Computed values

HSE06 on r2SCAN geometries run on rutile GeO2 (P42/mnm) with Mo on 4.17% of the Ge sites (1.5×10²¹ cm⁻³), periodic array of neutral dopants, at the undoped r2SCAN lattice, no spin-orbit coupling (remark: not checked against measurements) finished: Mo share of the CB edge = 0.6 %, spin splitting at the bottom of the conduction band (E_minority − E_majority) = 0.015 eV